First-principles data

Task: estimate the r2SCAN result for H interstitial in 3:1:2 (In:Al:Zn) amorphous In-Al-Zn oxide (q = -1, H attached to an O that binds In at 2.17 Å and 2.25 Å, with the second-nearest O 1.95 Å from H) (remark: a learned potential made the glass; this method's wavenumbers just missed their lab check).
Answer: ω(O-H), harmonic stretch 3390 cm-1, interatomic distance of the O–H bond 0.983 Å and Bader charge on H 0.59 e